{"formula": "Ti2N2Se", "sg": "P6_3/mmc", "case": "cell parameters taken from Hf2N2Se", "xc": "SevenNet-l3i5 (machine-learned potential)", "modulus of rigidity (Hill average) [GPa]": 16.06, "Young's modulus (Voigt–Reuss–Hill average) [GPa]": 45.15, "elastic modulus C11 [GPa]": 107.3, "elastic modulus C12 [GPa]": 82.46, "elastic modulus C13 [GPa]": 52.18, "elastic modulus C33 [GPa]": 128.1}
{"formula": "LiBa2Fe2N3", "sg": "C2/c", "xc": "HSE", "calculated bandgap [eV]": 1.81}